Simulation summary

We ran r2SCAN on RhAl3 in No. 194 and found that its nearest neighbours (Rh–Al) is 2.46 Å. We ran r2SCAN on Ca3Pd4P4 in No. 71 and found that its nearest neighbours (P–P) is 2.26 Å, its nearest neighbours (Pd–P) is 2.34 Å, its nearest neighbours (Ca–Pd) is 3.06 Å and its nearest neighbours (Ca–P) is 3.09 Å. We ran r2SCAN on Y4Mg3Co2 in No. 10 and found that its nearest neighbours (Co–Co) is 2.29 Å, its nearest neighbours (Y–Co) is 2.74 Å, its nearest neighbours (Mg–Co) is 3.08 Å and its nearest neighbours (Mg–Mg) is 3.14 Å. We ran r2SCAN+U on Fe2(SO4)3 in P21/c and found that its nearest neighbours (S–O) is 1.47 Å and its nearest neighbours (Fe–O) is 1.97 Å. When SrB2O4 (strontium metaborate) in No. 9 is calculated with r2SCAN, the nearest neighbours (B–O) is 1.34 Å and the nearest neighbours (Sr–O) is 2.57 Å. When Y3Mg3AuAl2 in P-62m is calculated with r2SCAN, the nearest neighbours (Mg–Au) is 2.83 Å, the nearest neighbours (Mg–Al) is 2.88 Å and the nearest neighbours (Y–Au) is 3.07 Å. We ran r2SCAN on Co2Ni3Pt4 in No. 12 and found that its nearest neighbours (Co–Co) is 2.41 Å, its nearest neighbours (Co–Ni) is 2.53 Å, its nearest neighbours (Co–Pt) is 2.56 Å and its nearest neighbours (Ni–Pt) is 2.56 Å. When CoZr4S8 in C2/m is calculated with r2SCAN, the nearest neighbours (Co–S) is 2.47 Å and the nearest neighbours (Zr–S) is 2.54 Å. When Zr5Au3B in No. 193 is calculated with r2SCAN, the nearest neighbours (Zr–B) is 2.41 Å, the nearest neighbours (Zr–Zr) is 2.72 Å and the nearest neighbours (Zr–Au) is 2.91 Å. When Y2Fe2C3 in No. 12 is calculated with r2SCAN, the nearest neighbours (Fe–C) is 1.84 Å and the nearest neighbours (Y–C) is 2.46 Å. We ran r2SCAN on CaSn7 in No. 225 and found that its nearest neighbours (Ca–Sn) is 3.37 Å and its nearest neighbours (Sn–Sn) is 3.37 Å. When Mg14MnZn in No. 187 is calculated with r2SCAN, the nearest neighbours (Mg–Mg) is 3.05 Å, the nearest neighbours (Mg–Zn) is 3.06 Å and the nearest neighbours (Mg–Mn) is 3.07 Å. We ran r2SCAN on Dy4CrGa12 in No. 229 and found that its nearest neighbours (Cr–Ga) is 2.57 Å, its nearest neighbours (Ga–Ga) is 2.75 Å and its nearest neighbours (Dy–Ga) is 3.04 Å. We ran r2SCAN on LaPdAl3 in No. 107 and found that its nearest neighbours (Pd–Al) is 2.49 Å and its nearest neighbours (La–Al) is 3.23 Å. When Ti4In2ON in P-3m1 is calculated with r2SCAN, the nearest neighbours (Ti–N) is 2.09 Å, the nearest neighbours (Ti–O) is 2.13 Å and the nearest neighbours (Ti–In) is 2.94 Å. When Gd6Mg23C in No. 225 is calculated with r2SCAN, the nearest neighbours (Gd–C) is 2.55 Å and the nearest neighbours (Mg–Mg) is 2.91 Å. When SrPdIn in No. 62 is calculated with r2SCAN, the nearest neighbours (Pd–In) is 2.84 Å and the nearest neighbours (Sr–Pd) is 3.18 Å. We ran r2SCAN on YScPTe in No. 160 and found that its nearest neighbours (Sc–P) is 2.64 Å, its nearest neighbours (Y–P) is 2.80 Å and its nearest neighbours (Sc–Te) is 3.00 Å. We ran r2SCAN on KIrZnH6 in No. 149 and found that its nearest neighbours (Ir–H) is 1.66 Å, its nearest neighbours (Zn–H) is 1.95 Å and its nearest neighbours (K–H) is 2.52 Å. We ran r2SCAN on Ba2Pd2Al3 in No. 12 and found that its nearest neighbours (Pd–Al) is 2.60 Å and its nearest neighbours (Ba–Pd) is 3.28 Å. We ran r2SCAN on Ra2SrTeO6 in No. 225 and found that its nearest neighbours (Te–O) is 1.94 Å, its nearest neighbours (Sr–O) is 2.41 Å and its nearest neighbours (Ra–O) is 3.08 Å. When Ba2La4Ti5O18 in No. 160 is calculated with r2SCAN, the nearest neighbours (Ti–O) is 1.83 Å, the nearest neighbours (La–O) is 2.49 Å and the nearest neighbours (Ba–O) is 2.68 Å. We ran r2SCAN on Ta4Nb2Au3C3 in C2/c and found that its nearest neighbours (Ta–C) is 2.16 Å, its nearest neighbours (Nb–C) is 2.19 Å and its nearest neighbours (Ta–Au) is 2.89 Å. When SiH3I in No. 14 is calculated with r2SCAN+rVV10, the nearest neighbours (Si–H) is 1.48 Å and the nearest neighbours (Si–I) is 2.48 Å.